Relaxed structures from a DFT study of interstitial Ca at the 90° Shockley partial in Si (Fd-3m)

They can include metastable forms and reference structures, such as a clean host or a free molecule. Learned potentials proposed many of the starting structures, and made any amorphous part.

The defect in the dipole's cell (CaSi576, charge +2), relaxed in r2SCAN:
577
Lattice="18.8433 -18.9121 -0.0004 21.0148 18.9121 -0.0003 0 0 15.3992" pbc="T T T"
Si 16.453 -12.996 0.041
Si 23.091 -12.979 0.044
Si 18.671 -12.204 0.037
Si 25.265 -12.139 0.04
Si 11.929 -9.849 0.027
Si 7.478 -6.646 0.048
Si 9.709 -5.784 0.043
Si 30.668 3.442 0.03
Si 30.694 5.844 0.019
Si 32.94 6.661 0.034
Si 26.252 9.072 0
Si 28.491 9.87 0.029
Si 15.203 12.152 0.044
Si 21.77 12.208 0.031
Si 17.393 12.939 0.013
Si 23.981 13.003 0.042
Si 17.334 15.271 0.033
Si 21.013 -16.146 0.091
Si 16.559 -15.354 0.079
Si 9.7 -3.368 0.065
Si 5.081 -2.744 0.101
Si 38.113 -0.403 0.102
Si 35.912 0.389 0.07
Si 35.367 2.721 0.084
Si 8.644 2.9 0.127
Si 4.346 3.577 0.097
Si 23.889 15.361 0.079
Si 19.485 16.143 0.065
Si 32.104 -2.988 0.2
Si 2.494 0.408 0.173
Si 4.748 -0.389 0.252
Si 9.089 0.622 0.527
Si 32.742 -0.648 0.795
Si 11.357 0.631 1.423
Si 15.736 -0.395 1.692
Si 24.604 0.428 1.749
Si 19.888 -3.551 1.835
Si 13.15 -3.472 1.823
Si 26.48 -3.534 1.836
Si 15.448 -2.741 1.821
Si 22.123 -2.74 1.834
Si 22.362 -0.388 1.776
Si 28.828 -0.359 1.806
Si 17.995 0.395 1.758
Si 18.275 2.743 1.82
Si 24.933 2.77 1.841
Si 11.772 2.913 1.784
Si 13.986 3.598 1.804
Si 20.509 3.551 1.835
Si 14.051 5.937 1.846
Si 15.272 -9.872 1.924
Si 21.955 -9.837 1.92
Si 28.525 -9.793 1.874
Si 17.509 -9.077 1.916
Si 24.155 -9.021 1.913
Si 30.758 -6.784 1.887
Si 17.549 -6.708 1.876
Si 24.182 -6.672 1.877
Si 13.087 -5.853 1.876
Si 19.784 -5.912 1.872
Si 26.395 -5.884 1.865
Si 28.7 -2.762 1.867
Si 34.824 -0.611 1.878
Si 27.223 3.524 1.861
Si 20.626 5.908 1.87
Si 27.317 5.897 1.894
Si 16.259 6.696 1.869
Si 22.855 6.707 1.882
Si 9.686 6.802 1.863
Si 16.292 9.037 1.914
Si 22.9 9.068 1.918
Si 11.907 9.809 1.871
Si 18.49 9.837 1.917
Si 25.129 9.857 1.93
Si 17.701 -16.149 2.005
Si 19.897 -15.347 2.008
Si 19.789 -12.992 1.966
Si 15.276 -12.258 1.954
Si 21.988 -12.192 1.962
Si 10.813 -9.023 1.952
Si 10.83 -6.618 1.955
Si 32.959 -6.055 2.009
Si 6.325 -5.88 1.979
Si 6.255 -3.509 2.014
Si 35.149 -2.922 2.002
Si 8.475 -2.646 2.026
Si 31.725 2.665 2.015
Si 5.44 2.771 2.032
Si 34.073 3.398 1.98
Si 7.567 3.665 2.039
Si 34.049 5.815 1.958
Si 7.508 5.997 1.969
Si 29.58 6.647 1.957
Si 29.605 9.049 1.955
Si 18.469 12.186 1.959
Si 25.114 12.226 1.963
Si 20.66 12.994 1.964
Si 20.566 15.347 2.001
Si 22.756 16.152 2.013
Si 1.434 -0.401 2.099
Si 39.043 0.406 2.082
Si 32.991 -3.742 2.171
Si 5.811 0.424 2.202
Si 31.137 0.355 2.251
Si 8.09 -0.309 2.388
Si 12.373 -0.302 3.417
Si 14.663 0.407 3.592
Si 12.03 -2.645 3.74
Si 19.058 -0.403 3.694
Si 25.566 -0.393 3.701
Si 21.303 0.411 3.71
Si 27.762 0.423 3.699
Si 14.991 2.751 3.721
Si 17.213 3.537 3.749
Si 10.772 3.761 3.735
Si 18.628 -9.856 3.843
Si 25.227 -9.822 3.842
Si 14.164 -9.056 3.843
Si 20.846 -9.059 3.838
Si 27.424 -9.046 3.799
Si 14.197 -6.673 3.804
Si 20.877 -6.701 3.8
Si 27.428 -6.725 3.788
Si 29.645 -6.044 3.787
Si 16.45 -5.907 3.796
Si 23.092 -5.895 3.796
Si 29.668 -3.735 3.776
Si 16.547 -3.543 3.752
Si 23.186 -3.542 3.76
Si 18.807 -2.755 3.756
Si 25.406 -2.748 3.756
Si 28.302 2.734 3.82
Si 21.586 2.761 3.76
Si 23.84 3.564 3.774
Si 17.322 5.892 3.791
Si 23.957 5.924 3.806
Si 10.778 6.066 3.776
Si 12.996 6.741 3.776
Si 19.537 6.693 3.8
Si 26.208 6.7 3.825
Si 19.58 9.048 3.839
Si 13.005 9.061 3.801
Si 21.791 9.851 3.849
Si 21.011 -16.152 3.94
Si 16.519 -15.376 3.906
Si 16.434 -13.012 3.881
Si 23.084 -12.99 3.892
Si 18.655 -12.217 3.88
Si 25.256 -12.156 3.887
Si 11.927 -9.858 3.871
Si 7.481 -6.648 3.898
Si 9.712 -5.785 3.892
Si 9.704 -3.369 3.914
Si 35.546 0.352 3.942
Si 35.306 2.72 3.902
Si 4.343 3.57 3.946
Si 30.683 5.834 3.912
Si 32.933 6.648 3.886
Si 26.252 9.076 3.854
Si 15.213 9.8 3.856
Si 28.493 9.867 3.883
Si 15.202 12.123 3.926
Si 21.769 12.209 3.886
Si 17.373 12.956 3.901
Si 23.98 13.002 3.894
Si 23.888 15.36 3.932
Si 19.464 16.155 3.936
Si 31.789 -2.863 4.009
Si 5.082 -2.745 3.952
Si 37.872 -0.415 3.954
Si 2.496 0.405 4.026
Si 8.647 2.9 3.976
Si 30.642 3.434 3.959
Si 17.32 15.299 3.975
Si 4.751 -0.391 4.104
Si 31.164 -0.615 4.422
Si 9.096 0.623 4.376
Si 11.361 0.631 5.272
Si 28.95 -0.644 5.373
Si 15.732 -0.396 5.543
Si 17.988 0.393 5.612
Si 24.564 0.43 5.635
Si 11.773 2.913 5.634
Si 28.521 -9.794 5.722
Si 30.741 -6.783 5.722
Si 17.557 -6.696 5.726
Si 24.152 -6.707 5.726
Si 13.089 -5.855 5.725
Si 19.79 -5.906 5.722
Si 26.356 -5.943 5.71
Si 26.402 -3.612 5.686
Si 13.152 -3.474 5.673
Si 19.892 -3.548 5.686
Si 28.607 -2.931 5.673
Si 15.45 -2.742 5.672
Si 22.125 -2.739 5.685
Si 22.338 -0.386 5.651
Si 18.274 2.74 5.671
Si 24.922 2.772 5.706
Si 27.207 3.545 5.74
Si 13.986 3.598 5.655
Si 20.506 3.55 5.688
Si 14.05 5.936 5.697
Si 20.625 5.907 5.722
Si 16.26 6.689 5.725
Si 22.853 6.709 5.735
Si 9.685 6.802 5.713
Si 11.903 9.812 5.722
Si 17.673 -16.151 5.839
Si 19.877 -15.356 5.847
Si 13.084 -13.021 5.813
Si 19.775 -13.001 5.811
Si 15.312 -12.215 5.804
Si 21.976 -12.206 5.809
Si 21.939 -9.853 5.768
Si 15.291 -9.843 5.772
Si 17.524 -9.06 5.764
Si 10.816 -9.027 5.801
Si 24.135 -9.048 5.762
Si 10.833 -6.621 5.804
Si 32.92 -5.984 5.824
Si 6.329 -5.882 5.828
Si 34.166 3.517 5.836
Si 27.311 5.911 5.759
Si 7.508 5.996 5.818
Si 29.575 6.657 5.828
Si 16.293 9.028 5.774
Si 22.901 9.069 5.769
Si 29.605 9.054 5.814
Si 18.488 9.833 5.772
Si 25.129 9.861 5.782
Si 18.466 12.182 5.818
Si 25.117 12.227 5.813
Si 20.654 13.001 5.814
Si 32.868 -3.649 5.912
Si 6.261 -3.51 5.862
Si 34.999 -2.774 5.86
Si 8.479 -2.646 5.874
Si 1.385 -0.403 5.915
Si 38.965 0.399 5.883
Si 31.932 2.685 5.874
Si 5.442 2.771 5.879
Si 7.569 3.665 5.888
Si 20.565 15.358 5.858
Si 22.754 16.156 5.862
Si 34.571 -0.434 5.957
Si 5.823 0.426 6.045
Si 8.098 -0.309 6.235
Si 32.297 0.349 6.205
Si 12.373 -0.304 7.268
Si 27.989 0.332 7.331
Si 14.662 0.406 7.445
Si 25.705 -0.395 7.486
Si 27.426 -6.73 7.637
Si 29.646 -6.051 7.638
Si 16.454 -5.905 7.647
Si 23.096 -5.891 7.647
Si 29.655 -3.747 7.613
Si 16.549 -3.542 7.604
Si 23.19 -3.536 7.614
Si 18.809 -2.756 7.609
Si 25.408 -2.742 7.6
Si 12.031 -2.646 7.589
Si 19.045 -0.404 7.552
Si 21.282 0.413 7.571
Si 28.375 2.676 7.613
Si 14.989 2.75 7.573
Si 21.58 2.761 7.616
Si 17.211 3.531 7.6
Si 23.834 3.567 7.63
Si 10.771 3.762 7.585
Si 17.323 5.883 7.641
Si 10.777 6.068 7.627
Si 12.995 6.745 7.627
Si 13.002 9.066 7.649
Si 16.453 -12.99 7.734
Si 23.08 -12.992 7.74
Si 18.669 -12.204 7.732
Si 25.253 -12.158 7.736
Si 11.931 -9.848 7.725
Si 18.636 -9.844 7.695
Si 25.224 -9.825 7.691
Si 20.852 -9.052 7.689
Si 14.17 -9.05 7.694
Si 27.422 -9.05 7.65
Si 14.2 -6.669 7.656
Si 20.882 -6.694 7.653
Si 9.714 -5.786 7.742
Si 23.955 5.926 7.659
Si 19.535 6.69 7.65
Si 26.202 6.711 7.679
Si 32.946 6.664 7.738
Si 19.582 9.044 7.687
Si 26.251 9.083 7.707
Si 15.2 9.835 7.691
Si 21.791 9.853 7.696
Si 28.493 9.871 7.738
Si 15.176 12.172 7.742
Si 21.772 12.211 7.729
Si 17.353 12.993 7.731
Si 23.982 13.006 7.74
Si 21.003 -16.151 7.779
Si 16.552 -15.35 7.764
Si 7.483 -6.646 7.751
Si 9.706 -3.37 7.763
Si 31.781 -2.875 7.847
Si 5.087 -2.742 7.795
Si 37.94 -0.398 7.837
Si 2.484 0.405 7.838
Si 35.673 0.401 7.846
Si 35.352 2.759 7.77
Si 8.646 2.902 7.826
Si 30.712 3.391 7.776
Si 4.337 3.568 7.789
Si 30.711 5.808 7.75
Si 17.261 15.346 7.774
Si 23.896 15.364 7.775
Si 19.434 16.161 7.778
Si 4.744 -0.389 7.931
Si 31.336 -0.592 8.246
Si 9.098 0.625 8.224
Si 29.062 -0.616 9.132
Si 11.361 0.632 9.122
Si 15.73 -0.397 9.398
Si 24.628 0.419 9.419
Si 26.434 -3.584 9.527
Si 13.151 -3.474 9.524
Si 19.899 -3.544 9.54
Si 28.647 -2.891 9.51
Si 15.448 -2.743 9.523
Si 22.134 -2.737 9.537
Si 22.379 -0.387 9.473
Si 17.985 0.392 9.471
Si 18.269 2.739 9.525
Si 24.952 2.763 9.538
Si 11.771 2.915 9.485
Si 20.5 3.549 9.54
Si 27.251 3.516 9.536
Si 13.984 3.601 9.506
Si 14.047 5.941 9.549
Si 15.297 -9.835 9.624
Si 21.949 -9.843 9.619
Si 28.521 -9.793 9.573
Si 17.53 -9.053 9.616
Si 24.145 -9.036 9.612
Si 30.746 -6.781 9.573
Si 17.561 -6.691 9.578
Si 24.167 -6.693 9.576
Si 13.089 -5.855 9.577
Si 19.795 -5.902 9.574
Si 26.373 -5.922 9.557
Si 20.623 5.904 9.571
Si 27.327 5.891 9.586
Si 16.257 6.696 9.565
Si 22.849 6.71 9.583
Si 9.684 6.802 9.564
Si 16.289 9.037 9.602
Si 22.9 9.07 9.616
Si 11.904 9.814 9.575
Si 18.486 9.841 9.608
Si 25.126 9.867 9.631
Si 18.465 12.193 9.639
Si 17.704 -16.138 9.692
Si 19.899 -15.343 9.7
Si 13.094 -13.007 9.667
Si 19.789 -12.989 9.662
Si 15.323 -12.205 9.656
Si 21.987 -12.196 9.66
Si 10.817 -9.024 9.653
Si 10.832 -6.619 9.656
Si 32.925 -5.976 9.675
Si 6.327 -5.874 9.676
Si 6.26 -3.505 9.709
Si 35.012 -2.768 9.709
Si 8.479 -2.645 9.722
Si 39.066 0.418 9.725
Si 31.969 2.67 9.729
Si 5.435 2.771 9.727
Si 34.19 3.535 9.691
Si 7.564 3.665 9.737
Si 7.505 5.996 9.669
Si 29.593 6.636 9.665
Si 29.611 9.042 9.661
Si 25.116 12.232 9.661
Si 20.658 13 9.655
Si 20.569 15.355 9.683
Si 22.76 16.155 9.7
Si 32.873 -3.639 9.756
Si 1.447 -0.397 9.761
Si 34.653 -0.421 9.819
Si 5.814 0.426 9.883
Si 8.092 -0.308 10.077
Si 32.382 0.34 10.102
Si 27.973 0.397 11.031
Si 12.367 -0.304 11.119
Si 25.712 -0.388 11.309
Si 14.656 0.406 11.295
Si 25.44 -2.735 11.449
Si 12.027 -2.646 11.44
Si 19.07 -0.403 11.398
Si 21.321 0.409 11.406
Si 14.987 2.75 11.422
Si 17.207 3.538 11.449
Si 10.768 3.762 11.435
Si 18.645 -9.836 11.546
Si 25.23 -9.817 11.543
Si 14.173 -9.047 11.546
Si 20.861 -9.045 11.541
Si 27.428 -9.038 11.501
Si 14.201 -6.666 11.507
Si 20.891 -6.688 11.504
Si 27.435 -6.715 11.487
Si 29.656 -6.033 11.488
Si 16.455 -5.902 11.497
Si 23.108 -5.884 11.498
Si 29.676 -3.722 11.459
Si 16.55 -3.54 11.455
Si 23.211 -3.528 11.466
Si 18.811 -2.754 11.459
Si 28.391 2.707 11.451
Si 21.59 2.76 11.457
Si 23.844 3.56 11.459
Si 17.319 5.893 11.487
Si 23.958 5.922 11.5
Si 10.775 6.068 11.478
Si 12.993 6.749 11.48
Si 19.534 6.691 11.495
Si 26.207 6.7 11.509
Si 19.581 9.045 11.526
Si 13.002 9.073 11.504
Si 26.252 9.077 11.548
Si 15.21 9.816 11.532
Si 21.79 9.851 11.543
Si 21.012 -16.146 11.635
Si 16.577 -15.335 11.617
Si 16.466 -12.978 11.585
Si 23.085 -12.986 11.593
Si 18.681 -12.194 11.583
Si 25.258 -12.151 11.589
Si 11.933 -9.845 11.578
Si 7.479 -6.642 11.595
Si 9.711 -5.784 11.592
Si 9.702 -3.368 11.614
Si 5.086 -2.742 11.644
Si 35.829 0.432 11.626
Si 35.383 2.772 11.616
Si 30.744 3.379 11.627
Si 4.344 3.574 11.644
Si 30.721 5.804 11.602
Si 32.954 6.667 11.591
Si 28.491 9.875 11.576
Si 15.202 12.145 11.567
Si 21.772 12.209 11.574
Si 17.375 12.974 11.569
Si 23.982 13.005 11.589
Si 17.309 15.323 11.591
Si 23.894 15.362 11.621
Si 19.471 16.156 11.612
Si 31.805 -2.862 11.711
Si 38.047 -0.395 11.654
Si 2.52 0.413 11.693
Si 8.641 2.902 11.676
Si 4.763 -0.387 11.786
Si 9.085 0.624 12.075
Si 31.389 -0.57 12.153
Si 28.909 -0.549 12.87
Si 11.352 0.63 12.972
Si 15.733 -0.396 13.243
Si 22.403 -0.385 13.323
Si 17.991 0.394 13.309
Si 24.664 0.423 13.272
Si 11.768 2.912 13.333
Si 28.526 -9.783 13.424
Si 30.761 -6.753 13.423
Si 17.563 -6.689 13.427
Si 24.176 -6.684 13.43
Si 13.088 -5.854 13.427
Si 19.797 -5.9 13.423
Si 26.386 -5.909 13.412
Si 26.449 -3.569 13.398
Si 13.149 -3.473 13.374
Si 19.902 -3.542 13.387
Si 28.672 -2.873 13.365
Si 15.447 -2.742 13.372
Si 22.14 -2.734 13.383
Si 18.274 2.743 13.369
Si 24.944 2.769 13.378
Si 27.229 3.525 13.366
Si 13.982 3.597 13.354
Si 20.507 3.551 13.383
Si 14.049 5.936 13.396
Si 20.624 5.909 13.418
Si 27.32 5.899 13.426
Si 16.256 6.697 13.418
Si 22.854 6.707 13.429
Si 9.686 6.809 13.415
Si 11.906 9.832 13.431
Si 13.106 -13.004 13.519
Si 19.79 -12.987 13.516
Si 15.331 -12.201 13.508
Si 21.989 -12.192 13.513
Si 15.3 -9.832 13.475
Si 21.954 -9.838 13.472
Si 17.532 -9.051 13.467
Si 10.815 -9.021 13.502
Si 24.152 -9.028 13.464
Si 10.83 -6.617 13.506
Si 32.967 -6.024 13.504
Si 6.324 -5.879 13.526
Si 35.089 -2.803 13.525
Si 34.219 3.538 13.549
Si 7.509 6.001 13.52
Si 29.577 6.661 13.491
Si 16.29 9.039 13.456
Si 22.9 9.068 13.465
Si 29.604 9.059 13.499
Si 18.493 9.827 13.454
Si 25.128 9.858 13.478
Si 18.478 12.171 13.48
Si 25.114 12.227 13.511
Si 20.665 12.993 13.504
Si 20.58 15.347 13.531
Si 17.705 -16.139 13.551
Si 19.901 -15.342 13.557
Si 32.966 -3.704 13.554
Si 6.254 -3.508 13.562
Si 8.473 -2.645 13.574
Si 1.476 -0.394 13.61
Si 34.889 -0.437 13.553
Si 39.112 0.423 13.571
Si 32.004 2.679 13.599
Si 5.438 2.774 13.581
Si 7.566 3.668 13.59
Si 22.767 16.155 13.551
Si 5.81 0.427 13.748
Si 8.087 -0.309 13.936
Si 32.715 0.384 13.903
Ca 30.39 -0.894 15.008
Si 12.368 -0.303 14.967
Si 14.66 0.407 15.142
Si 27.918 0.429 15.085
Si 19.066 -0.402 15.238
Si 25.678 -0.391 15.211
Si 21.315 0.411 15.245
Si 27.463 -6.675 15.344
Si 16.452 -5.905 15.346
Si 23.102 -5.886 15.349
Si 16.549 -3.541 15.302
Si 23.198 -3.531 15.316
Si 18.809 -2.754 15.304
Si 25.424 -2.736 15.311
Si 12.027 -2.645 15.289
Si 14.99 2.751 15.27
Si 21.59 2.761 15.305
Si 28.336 2.751 15.3
Si 17.212 3.537 15.297
Si 23.846 3.561 15.312
Si 10.769 3.761 15.285
Si 17.322 5.892 15.337
Si 10.778 6.066 15.326
Si 12.996 6.743 15.325
Si 19.536 6.694 15.348
Si 13.008 9.064 15.347
Si 18.638 -9.845 15.397
Si 25.246 -9.798 15.393
Si 14.167 -9.052 15.395
Si 20.855 -9.049 15.391
Si 27.448 -9.011 15.353
Si 14.198 -6.669 15.357
Si 20.886 -6.692 15.353
Si 29.699 -5.984 15.354
Si 29.784 -3.645 15.377
Si 23.958 5.922 15.35
Si 26.21 6.694 15.364
Si 19.58 9.049 15.384
Si 15.211 9.821 15.391
Si 21.791 9.85 15.395
